Task: estimate the r²SCAN with spin-orbit coupling result for tetragonal Sr₄SiAs₄ [I4̄2m].
Answer: single-axis share of the spin texture at the conduction band minimum in r²SCAN 50 %, overall single-axis fraction of the CBM spin texture (r2SCAN) 50 % and valley splitting at the valence band maximum (r2SCAN) 0.000 meV

Task: estimate the DFT (r2SCAN) result for hexagonal CsNaSe [P6₃/mmc].
Answer: enthalpy of formation -1.3 eV/atom

Q: What does r²SCAN+rVV10 with independent particles and HSE06's gap, at 589 nm give for orthorhombic SrInPO₄ [Pnma]?
A: The birefringence at 589 nm (if below the direct band gap) is 0.115 and the n at 589 nm (for ħω < direct Eg) is 2.06.

Task: estimate the r²SCAN+rVV10 result for CsBaAs [F-43m].
Answer: calculated Eg 1.0 eV

Task: estimate the DFT (r2SCAN) result for tetragonal SrCuO₂.
Answer: magnetization M 0.0 Bohr magnetons per atom

Task: estimate the DFT (r2SCAN) result for cubic RhPdAl₂ [Fm3̄m].
Answer: volumetric mass density 7.96 g cm⁻³, decomposition energy (negative if stable) 72 meV/atom, cohesion energy 5.16 eV/atom and DOS(EF) 0.52 per eV per atom

Q: What does DD-r²SCANH with spin-orbit coupling give for Li6GeSi2O9 [Cmc21]?
A: The calculated Eg is 8.6 eV.

Q: What does PBEsol, at 300 K with vibrations give for cubic Y₄MgRh₆Ge₆ [Im3̄m]?
A: The finite-temperature volume V at 300 K (DFT-PBEsol, vibrations included) is 17.81 Å³ per atom.

Q: What does DFT (r2SCAN) give for tetragonal CsGa₂AsS₂ [P4̄m2]?
A: The enthalpy of formation is -0.9 eV/atom.

Q: What does DFT (r2SCAN) give for tetragonal YNi₂B₂C [I4/mmm]?
A: The volume per atom is 11 Å³ per atom.

Q: What does PBEsol, harmonic give for tetragonal TlInTe₂ [I4/mcm] (element: Tl)?
A: The lowest optical phonon frequency at Γ (PBEsol, negative if imaginary) is 23 cm^-1, the highest Γ-point phonon frequency without LO-TO splitting (PBEsol) is 182 cm^-1, the minimum phonon wavenumber over wave vectors that double the unit cell (DFT-PBEsol, negative when imaginary) is 17 cm^-1, the most negative imaginary-mode wavenumber calculated with the PBEsol functional (0 if none) is 0 cm^-1, the ω_max (PBEsol phonons) is 182 cm^-1 and the PBEsol mean phonon frequency ⟨ω⟩ is 80 cm^-1.

Task: estimate the a fit to the RPA's screening (on r²SCAN's bands) result for orthorhombic CsCaICl₂ [Cmcm].
Answer: range-separation parameter μ 1.23 Å⁻¹